DFT results

r2SCAN predicts that an O atom (bonded to 1 In, 1 Ga and 1 Zn; to 1 In, 1 Ga and 2 Zn without the defect; 2.94 Å from the defect) at interstitial H (charge -1; as a hydroxyl; nearest metals Ga at 2.4 Å, Zn at 2.6 Å, In at 2.8 Å, Zn at 3.3 Å and Zn at 3.4 Å) in InGaZnO4 (amorphous, low density, 4.75 g/cm³) (remark: such values missed their lab check; a learned potential made the glass; metals trap two of the electrons, and in HSE06 such forms are almost never as stable as charge +1; includes a lasting rearrangement of the glass) has a ¹⁷O quadrupolar coupling constant C_Q of 4.81 MHz and an asymmetry parameter η of the electric field gradient tensor of 0.49.